At the GGA-PBEsol level, wurtzite Al0.67Sc0.33N co-doped with 2.08% C and 2.08% O on the anion sublattice (cell relaxed to zero stress, single Al32Sc16CN46O SQS, all units switched together via the layered hexagonal phase) (remark: the same calculation in r2SCAN+rVV10 missed its lab check; real films switch at far lower fields) shows an intrinsic coercive field from the path's steepest slope (forward) of 8.9 MV/cm and an intrinsic coercive field from the path's steepest slope (backward) of 7.5 MV/cm.
According to PBEsol ΔSCF on r2SCAN+rVV10 geometries, a Si atom (bonded to F and 3 C) of intact adsorbed SiMe3F on bare (110)-oriented molybdenum surface (coverage 0.89 × 10¹⁴ cm⁻²) (remark: not checked against measurements; at best metastable, as a reacted form is lower; the hole is probably overscreened in this small cell) has a core-level Si 2p3/2 binding-energy shift (relative to Si bonded to F and 3 C in gaseous SiMe3F, after adding the adsorbate-free surface's work function) of -0.46 eV.